DFT results

Formula, Case, Theory, Remark, Result
aqueous cleavage of the Ge-N bond of Ge(OH)3-NHGeH3 (a cluster model of germanium oxynitride) by water, "pure water, 3 explicit water molecules added, via the associative pathway", LC-ωPBE-D3(BJ)/SMD//B3LYP-D4, this method missed its lab check; the change with temperature is unreliable, common logarithm of the transition-state theory (TST) rate per bond per second in pure water at 80 °C 2.9; common logarithm of the transition-state theory (TST) rate per bond per second in pure water at 160 °C 2.9
Ru(10-10) with 6.5 Cl per nm² on its terrace, "etch step *RuO3 + *Cl → RuO3Cl(g) (the Ru is an adatom, and takes Cl from the terrace), 0.92 nm² cell", RPBE//r²SCAN+rVV10, not checked against measurements; a higher saddle may lie on the way; its electronic state is in doubt; r2SCAN+rVV10's magnetism here may be an artefact, activation barrier 0.53 eV; energy barrier of the back reaction from the adsorbed products 0.84 eV